{"formula": "shirokshinite (KNaMg2Si4O10F2)", "xc": "SOGGA11", "remark": "doubtful: it includes the strain energy of another functional's geometry", "enthalpy of formation [eV atom⁻¹]": -2.5}
{"formula": "orthorhombic PbZn3Se3Te", "sg": "Pmm2", "xc": "PET-OMAD-S (machine-learned potential)", "enthalpy of formation [eV atom⁻¹]": -0.5}